Calculated properties

At the DFT-r2SCAN level, MgNi3 (No. 194) (remark: doubtful) shows an element-resolved orbital moment for the most magnetic element of 0.037 Bohr magnetons.
According to DFT-PBEsol, Co2Cu2Al (No. 139) has an element-resolved orbital moment for the most magnetic element of 0.020 Bohr magnetons, a ν (Hill average) of 0.325, a polycrystalline longitudinal sound velocity of 5.917 km s⁻¹, a polycrystalline transverse sound velocity of 3.011 km s⁻¹ and a θ_D from the mean sound velocity of 449.7 K.
According to DFT-r2SCAN, VCr3Pt12 (No. 229) has an element-resolved orbital moment for the most magnetic element of 0.109 Bohr magnetons, a mixing energy relative to VPt3 and CrPt3 in the Pm-3m structure of -14.62 meV/atom, a ν (Hill average) of 0.310, a polycrystalline longitudinal sound velocity of 4.628 km s⁻¹, a polycrystalline transverse sound velocity of 2.429 km s⁻¹ and a θ_D from the mean sound velocity of 329.6 K.
At the DFT-r2SCAN level, Ni5Ag3 (No. 65) (remark: doubtful) shows an element-resolved orbital moment for the most magnetic element of 0.062 Bohr magnetons.
At the DFT-PBEsol level, FrCsMn2Br6 (No. 187) (remark: not the ground state) shows an element-resolved orbital moment for the most magnetic element of 0.012 Bohr magnetons, a mixing energy relative to FrMnBr3 and CsMnBr3 in the P63/mmc structure of 0.199 meV/atom, a ν (Hill average) of 0.310, a polycrystalline longitudinal sound velocity of 2.207 km s⁻¹, a polycrystalline transverse sound velocity of 1.158 km s⁻¹ and a θ_D from the mean sound velocity of 121.7 K.
At the DFT-PBEsol level, Mn4Al3Zn (No. 229) shows an element-resolved orbital moment for the most magnetic element of 0.035 Bohr magnetons.
At the DFT-r2SCAN level, the (0001) surface plane of CrAl3 (No. 194) (6.8 Å film) (remark: doubtful) shows an element-resolved orbital moment for the most magnetic element of -0.004 Bohr magnetons.
At the DFT-PBEsol level, Fe2CoAuN (No. 123) (remark: doubtful) shows an element-resolved orbital moment for the most magnetic element of 0.046 Bohr magnetons.
According to DFT-r2SCAN, Nb2FeB2 (No. 127) (remark: doubtful) has an element-resolved orbital moment for the most magnetic element of 0.054 Bohr magnetons.
At the DFT-r2SCAN level, Fe3Si (triiron silicide) (No. 194) (remark: doubtful) shows an element-resolved orbital moment for the most magnetic element of 0.045 Bohr magnetons.